SrNb<sub>2</sub>Se<sub>6</sub> (No. 12) was studied in r2SCAN meta-GGA, where its reciprocal of the direction-averaged inverse hole effective mass equals 0.447 m0. Within DFT-LDA, Zn5S2Se2Te (R3m) (remark: doubtful: the gap is so narrow that the bands may be inverted) is found to have a reciprocal of the direction-averaged inverse hole effective mass of 0.235 m0. Within r2SCAN meta-GGA, Ca<sub>6</sub>Al<sub>3</sub>GaAs<sub>8</sub> (No. 1) is found to have a reciprocal of the direction-averaged inverse hole effective mass of 0.284 m0, a highest Γ-point phonon frequency of the simulation cell of 365.8 cm^-1 and a Ca<sub>3</sub>Al<sub>2</sub>As<sub>4</sub>–Ca<sub>3</sub>Ga<sub>2</sub>As<sub>4</sub> mixing energy (C2/c endmembers as reference) of 0.186 meV/atom. BaCaC4N4S4 (C2) was studied in DFT (PBEsol), where its reciprocal of the direction-averaged inverse hole effective mass equals 1.866 m0, its VRH shear modulus G equals 10.01 GPa, its E<sub>VRH</sub> equals 26.31 GPa, its Poisson's ratio (Voigt–Reuss–Hill average) equals 0.315 and its longitudinal wave velocity of the polycrystalline aggregate equals 3.803 km s⁻¹. Within DFT-LDA, In<sub>2</sub>Ga<sub>3</sub>P<sub>4</sub>As (No. 44) is found to have a reciprocal of the direction-averaged inverse hole effective mass of 0.138 m0. SrGaTlS<sub>4</sub> (No. 125) was studied in DFT-LDA, where its reciprocal of the direction-averaged inverse hole effective mass equals 0.923 m0. Sr<sub>2</sub>MgBN<sub>3</sub> (No. 123) was studied in DFT (PBEsol), where its reciprocal of the direction-averaged inverse hole effective mass equals 0.892 m0, its VRH shear modulus G equals 24.52 GPa, its E<sub>VRH</sub> equals 66.69 GPa, its elastic stiffness constant C<sub>11</sub> equals 163.2 GPa and its elastic stiffness constant C<sub>12</sub> equals 28.72 GPa. Within MS2, SrAg2Se2 (I4/mmm) (remark: doubtful) is found to have a reciprocal of the direction-averaged inverse hole effective mass of 0.474 m0. Within BLYP, Cs2Li2SSe (P4mm) (remark: doubtful) is found to have a reciprocal of the direction-averaged inverse hole effective mass of 1.164 m0. ScAgS2 (R-3m) was studied in r2SCAN+D3(BJ), where its reciprocal of the direction-averaged inverse hole effective mass equals 0.474 m0. Mg<sub>3</sub>ZnS<sub>2</sub>Te<sub>2</sub> (No. 5) was studied in PBEsol+D3(BJ)+U, where its reciprocal of the direction-averaged inverse hole effective mass equals 0.574 m0. Within r2SCAN meta-GGA, HgAsP (No. 160) is found to have a reciprocal of the direction-averaged inverse hole effective mass of 0.325 m0, a VRH shear modulus G of 13.17 GPa, an E<sub>VRH</sub> of 33.50 GPa, an elastic stiffness constant C<sub>11</sub> of 95.74 GPa and an elastic stiffness constant C<sub>12</sub> of 19.97 GPa.